Simulation summary

[r2SCAN] TiPdNiGa [F-43m], (110) facet, 8.5 Å thick film: computed band gap Eg = 0.00 eV
[HSEsol] ZnTe [Pmmn], (010) facet, 13.2 Å thick film: computed band gap Eg = 2.36 eV; vs experimental value: bulk ZnTe (phase not stated): band gap = 2.25 eV (direct, mainly room-temperature values)
[r2SCAN] RuCoNiAl [I-4m2], (100) facet, 7.2 Å thick film: computed band gap Eg = 0.00 eV
[HSE06+D3] ZrSe2I2 [C2/m], sheet, 2 layers: computed band gap Eg = 2.11 eV
[PBEsol+DMFT] Sr3Cu2O5 [Immm], (010) facet, 3.9 Å thick film: computed band gap Eg = 2.10 eV
[HSE06] Ba5Ca [Amm2]: computed band gap Eg = 0.00 eV
[HISS] Pb3Sn2SeTe4 [I4/mmm]: computed band gap Eg = 0.44 eV
[PBEsol] Ta7Rh6 [R-3m], (10-11) facet, 13.3 Å thick film: computed band gap Eg = 0.00 eV
[HSE06] ZrAg2In [Fm-3m], (110) surface, 7.1 Å film: computed band gap Eg = 0.00 eV
[r²SCAN+rVV10] Ca2MnBr6 [C2/m], two-dimensional crystal, 2-layer-thick film: computed band gap Eg = 3.12 eV
[HSE03] Nb5Sn [Cmmm], (100) facet, 6.9 Å thick film: computed band gap Eg = 0.00 eV
[r²SCAN+SOC] Au7In6Sb2 [P-3m1], (0001) surface, 18.7 Å film: computed band gap Eg = 0.00 eV
[HISS] YSbS3 [P21/m]: computed band gap Eg = 1.63 eV
[HSE06] CoNiZnGe [F-43m], (110) facet, 6.0 Å thick film: computed band gap Eg = 0.00 eV
[HSE12s] HfNb2Sn [P21/m], (010) facet, 5.4 Å thick film: computed band gap Eg = 0.00 eV
[HSE06] Zr3NbN3 [Cmcm], (001) facet, 6.9 Å thick film: computed band gap Eg = 0.00 eV